## LaTiBi<sub>3</sub> (Pbcm)
r2SCAN+rVV10 results
density of states at the Fermi level: 0.44 per eV per atom

## Y<sub>2</sub>CuGa<sub>3</sub> (Pmm2)
r2SCAN meta-GGA results
density of states at the Fermi level: 0.51 per eV per atom

## Nb6Mo5Co (Immm)
r2SCAN meta-GGA results
density of states at the Fermi level: 0.61 per eV per atom

## CoSnAs (Pmn2<sub>1</sub>)
r2SCAN meta-GGA results
density of states at the Fermi level: 0.58 per eV per atom

## Y<sub>2</sub>IrCu<sub>3</sub>Ga<sub>4</sub> (P-4m2)
r2SCAN meta-GGA results
density of states at the Fermi level: 0.46 per eV per atom

## VNi<sub>7</sub> (Fm-3m)
r2SCAN meta-GGA results
density of states at the Fermi level: 0.86 per eV per atom

## YTa<sub>2</sub>Pd<sub>9</sub> (P4/mmm)
r2SCAN meta-GGA results
density of states at the Fermi level: 0.83 per eV per atom

## GdNi12B6 (R-3m)
r2SCAN meta-GGA results
density of states at the Fermi level: 0.47 per eV per atom